At the hybrid DFT (HSE06) level, interstitial Ti in zinc-blende GaAs (F-43m) (charge +2, spin 1, about C3v symmetry, nucleus: As with 4 Ga at 2.49 to 2.56 Å and 1 Ti at 2.80 Å, 2.8 Å from the atom with the most spin, mean of 3 alike) shows an eQV_zz/h at the ⁷⁵As nucleus of 34.1 MHz, an EFG asymmetry (Vxx − Vyy)/Vzz of 0.84, a Voronoi spin population of the atom of 0.017 electrons, a l = 0 projected spin population in the atom's PAW sphere of -0.001 electrons, an atomic p spin population ρp (PAW sphere) of -0.003 electrons and an integrated d spin density inside the atomic PAW sphere of 0.002 electrons. According to hybrid DFT (HSE06), Mg on Si's site next to Si on C's site in 4H-SiC (P63mc) (on the hexagonal site of Si and the quasi-cubic site of C, net spin 2 μB at charge +2 and 1 μB at charge +1, in a metastable form at charge +2) (remark: it has rearranged away from the named sites; one charge is never the lowest (negative U)) has a double donor level (2+/+) above Ev of 0.81 eV and a double donor level (2+/+) below Ec of 2.33 eV. According to DFT (r2SCAN), diffusion of the interstitial N along the coincidence interface of Al3Sc(111) with N-terminated wurtzite AlN(000-1) (lattices matched 4:13 by surface cells, in-plane rotation 13.9°, AlN lattice strained to fit by 3.2% and 3.2%) (remark: this method missed its lab check; an idealized interface) has a diffusion barrier along [10-1] of 1.35 eV, a diffusion barrier along [-12-1] of 1.35 eV, a migration barrier along the easiest direction, referenced to bulk of 0.29 eV and a migration barrier in the easiest direction minus the bulk's, plus the segregation energy of -1.27 eV. According to harmonic transition-state theory on rev-vdW-DF2, the reaction Hf(CH3O)(MeCp)2* → Hf(MeCp)2* + CH3O* on Hf/N-terminated HfN(100) (remark: this method missed its lab check on barriers) has a log10 k_fwd (s⁻¹) at 200 °C of 2.6, a log10 k_fwd (s⁻¹) at 300 °C of 4.5, a log10 k_fwd (s⁻¹) at 400 °C of 5.8 and a log₁₀(k_−1/s⁻¹), reverse step, per site with θ = 1 for each reacting adsorbate, T = 300 °C of 5.0. At the LDA on PBEsol geometries level, Ir50Ti50 in amorphous form (rapidly cooled from the liquid state) (remark: a learned potential made the glass) shows a g(EF) of 0.80 states/(eV atom). At the RPBE//rev-vdW-DF2 level, CH3C(CH2)CH3* on Al/Cu-terminated θ-CuAl2(101) (remark: the same calculation in rev-vdW-DF2 missed its lab check) shows an E_ads (negative if bound) of 0.16 eV and a formation energy (reference species: CH4(g), H2(g)) of 3.83 eV. According to HSE06 ΔSCF on r²SCAN+rVV10 geometries, a C atom (bonded to H and 2 C) of intact adsorbed acetylacetone (enol) on hydroxylated anatase TiO2(001), with 4.7 terminal OH per nm² (coverage 0.78 per nm²) (remark: the real surface's full reconstruction is left out) has a C 1s core-level binding energy (CLBE, from the surface's pre-adsorption vacuum level, aligned to one measured peak) of 290.40 eV. According to DFT (r2SCAN), interstitial vanadium diffusion in AlCTi2 (P63/mmc) has a magnetic moment of V at the transition state of 2.07 μB, a relaxation volume at the saddle point of 12.5 Å³, a closest V-Al contact in the saddle-point configuration of 2.68 angstrom and a closest V-Ti contact in the saddle-point configuration of 2.75 angstrom. At the RPBE//rev-vdW-DF2 level, N2H4* dissociation to 2 NH2* on the Mo(110) surface covered with 3.6 PF3 per nm² (A = 1.12 nm²) shows an ETS − EIS, with the adsorbed reactant as initial state of 0.39 eV, an Ea of the reverse step, with the products adsorbed apart as the reference of 2.97 eV and an ETS(covered) − ETS(clean), both relative to the gas phase of -0.32 eV. At the binary-encounter-Bethe (BEB) theory on G0W0 levels//ωB97X-D3(BJ) level, gaseous BaMe2 (name: dimethylbarium) (remark: this method missed its lab check; too low, as an outer core shell is left out) shows a maximum of the total ionization cross section σ_ion(E) for electron collisions of 14.6 Å². According to ωB97M-V with measured sublimation enthalpies, the reaction Pt(CH3)3Cp(g) + 8 N2H4(g) → Pt(s) + 8 HCN(g) + 7 H2(g) + 8 NH3(g) (remark: this method missed its lab check) has a ΔHr at 298 K of -2.32 eV. According to DFT (r2SCAN), a Ga(P) center in indium phosphide (most stable geometry for each charge state) (remark: the same atoms are lower as another defect; the spin is unsure) has a donor level (+/0) above Ev of 0.27 eV, a ∂(ε(+1/0) − E_VBM)/∂P of -18 meV/GPa and a pressure derivative of the (+1/0) level depth below the conduction-band minimum of 103 meV/GPa. According to ωB97M-V/C-PCM//B3LYP-D4, the SiON wet-etch step in which F⁻ cleaves the Si-O bond of the model cluster Si(OH)3-OSi(NH2)3 in water (3 added explicit waters, c(etchant) = 1 mol/L, along the associative path) (remark: this method missed its lab check) has a Gibbs free energy of association of the separated reactants into the reactant complex at 25 °C of 14.2 kJ/mol, a G(TS1) − G(separated reactants) for Si–F formation at 25 °C of 50.1 kJ/mol, a Gibbs free energy of the intermediate (adduct) relative to the separated reactants at 25 °C of 31.6 kJ/mol, a ΔG(isolated reactants → transition state 2) for cleavage of the Si–O bond at 25 °C of 58.5 kJ/mol and a Gibbs free energy change from the separated reactants to the product complex at 25 °C of 28.5 kJ/mol. According to rev-vdW-DF2, the band of the N-H stretch of weakly hydrogen-bonded NH bonded to two Si (3 modes per cell) at the reacting site before the step N-H* + HfI4 → N-HfI3* + HI on β-Si3N4(0001) (NH2: 6.0 nm⁻², NH: 6.0 nm⁻²) (simulation cell of 1.5 nm²) (remark: such values missed their lab check in r2SCAN+rVV10) has an intensity-weighted band center in the harmonic approximation of 3260 cm⁻¹. According to transition-state theory on HSE06-D3(BJ)//r²SCAN+rVV10 with a ωB97M-V cluster correction, the reaction O-GaMe2* + N2O → O-GaMe(OMe)* + N2 (oxidant's insertion; following O-H* + GaMe3 → O-GaMe2* + CH4; the grafted Ga is bonded to one O and one OH of the surface) on α-cristobalite SiO2(101) with 4.9 single silanols per nm² (1.63 nm² cell) (remark: not checked against measurements) has a log10 of the rate constant (s⁻¹) for reaction from the adsorbed state at 300 °C of -6.3 and a log10 of the rate constant (s⁻¹) for reaction from the adsorbed state at 400 °C of -3.5. At the RPBE on rescaled r²SCAN geometries level, an isolated 1.11 nm thick (001) slab of nickel monosilicide (Pnma) (16 atomic layers thick, terminated on each side by Si 0.59 Å above the next Ni plane before relaxation, ordered top-side O adsorption at 5.9×10¹⁴ atoms/cm², [100] transport at 300 K) (remark: not checked against measurements) shows a Sharvin conductance per unit width with EF shifted by -0.2 eV of 6.17 G₀/nm, a Sharvin conductance per unit width with EF shifted by -0.1 eV of 6.90 G₀/nm, a Sharvin conductance per unit width with EF shifted by +0.1 eV of 6.54 G₀/nm and a Sharvin conductance per unit width with EF shifted by +0.2 eV of 7.01 G₀/nm.